Q: What does a photodiode's simulation (drift-diffusion, with HSE06's gap and AMSET on r2SCAN's bands) give for Zn2Al2S5 in P21 (remark: for evenly absorbed light, since the calculation absorbs none)?
A: The PD bandwidth is 1.55 GHz and the J_sat is 260.6 A/cm².

Task: estimate the DFT (r2SCAN) result for monoclinic Y₅BS₄ in C2/m.
Answer: TD-DFT reflectivity R at λ = 58.4 nm 3.78 %, TD-DFT reflectivity R at λ = 30.4 nm 1.82 %, attenuation length at a wavelength of 58.4 nm from time-dependent DFT 24.9 nm and attenuation length at a wavelength of 30.4 nm from time-dependent DFT 17.8 nm

Task: estimate the r2SCAN+rVV10 result for the (301) tetragonal Cu₈Si surface in I4/mmm.
Answer: surface energy σ 1.74 J m⁻²

Task: estimate the DFT (r2SCAN) result for monoclinic Mo₃Ti₅ in C2/m (remark: the magnetic order is undecided).
Answer: total magnetic moment per atom 0.00 μB/atom

Q: What does Boltzmann equation in r2SCAN give for tetragonal VPtO₄ in I4₁md?
A: The r2SCAN BTE coherent share of κ_lat at room temperature is 1.95 % and the average phonon linewidth-to-frequency ratio at room temperature from the Boltzmann transport equation with r2SCAN is 1.06 %.

Q: What does DFT (r2SCAN) give for Tb2Mg in I4/mmm?
A: The bulk elastic modulus is 38 GPa.

Task: estimate the DFT (PBEsol) result for the (100) monoclinic Sn₂CoFe surface in P2/m.
Answer: work function 4.11 eV

Task: estimate the r2SCAN+rVV10 result for pilsenite (Bi4Te3) in R-3m.
Answer: total magnetic moment per atom 0.00 μB/atom

Task: estimate the AMSET without the carriers' screening of phonons (r2SCAN's bands fitted to HSE06's, with spin-orbit coupling) result for AgAlGeSe4 in I-4.
Answer: hole mobility at 600 K (AMSET) 4 cm² V⁻¹ s⁻¹, (S²σ)_max for hole doping (AMSET, T = 600 K) 13.2 μW/(cm K²), p-type Seebeck coefficient S (10¹⁹ cm⁻³, 600 K, AMSET) 577 μV/K, peak p-type ZT at 600 K with an assumed lattice thermal conductivity 0.63, AMSET-calculated p-type mobility at 600 K along the axis with the second-highest mobility 4 cm² V⁻¹ s⁻¹ and 1/τ_POP (holes, pure crystal, 600 K) 236.3 per ps

Q: What does strained cells' levels (r2SCAN, without spin-orbit coupling) give for hexagonal ordered InTe₀.₅Se₀.₅ in P6̄m2?
A: The CBM deformation potential E_def is 4.3 eV.

Q: What does rev-vdW-DF2 give for hexagonal SnCdCa in P6̄2m?
A: The E_f is -0.55 eV/atom.

Task: estimate the DFT (r2SCAN) result for monoclinic HgMg₂Te₃ in Cc.
Answer: total magnetic moment per atom 0.00 μB/atom